When GeSe₂Zn (R3m) is calculated with r2SCAN+rVV10 shifted to the HSE06 gap, the computed excess of the optical onset over the energy gap is 0.19 eV, the optical absorption edge at 10 μm⁻¹ (direct transitions only) is 2.36 eV, the direct contribution to the absorption coefficient at 589 nm is 2.8 per μm and the maximum theoretical PV efficiency for a 0.5-micrometer-thick absorber (direct absorption only) is 23.3 %.